Simulation summary

According to DFT-PBE, the Fe_Ni defect in NiO [R-3m, No. 166] (1 of 14 replaced) has a lattice constant a of 2.973 Å, a lattice constant c of 7.264 Å, a mean distance from the doped site to its 6 nearest neighbours of 2.101 Å and a change in volume per atom of 0.762 %.

According to DFT (LDA), Ga2PSb [P3m1, No. 156] (remark: doubtful: it includes the strain energy of another functional's geometry) has an energy of formation of -0.18 eV/atom.

According to DFT-HSE06, a neutral Te-on-Bi antisite in a sheet of BiSbTe3 (35-atom cell) has a calculated widest gap near the Fermi level of 0.780 eV, a calculated gap between filled and empty levels of 0.000 eV, a net spin moment of the cell of 1 μB and a largest spin moment on one atom of 0.080 μB.

According to revTPSS, GeSc2Se2Te2 [Pmm2] (remark: doubtful: the gap is so narrow that the bands may be crossed or inverted) has a calculated band gap of 0.13 eV.

At the DFT-PBEsol level, a RbFe2Bi2(101) slab [I4/mmm, No. 139] (3.5 Å slab) shows a surface energy of 0.64 J/m2.

According to DFT-r2SCAN, a MgYAg(10-10) slab [P-62m, No. 189] (6.5 Å slab) (remark: doubtful) has a density of states within about 0.2 eV of the Fermi level of 1.011 states/eV per atom.

At the DFT-PBEsol level, WMoN [I41md] shows a lattice constant a of 4.236 Å, a lattice constant c of 7.931 Å, a density of 13.72 g/cm³, a mean distance to the nearest neighbour of 2.088 Å and a shortest distance between two atoms of 2.088 Å.

According to rev-vdW-DF2, hexagonal WC [P-6m2, No. 187] (+0.5% biaxial strain in the (0001) plane) has a density of states within about 0.4 eV of the Fermi level of 0.159 states/eV per atom.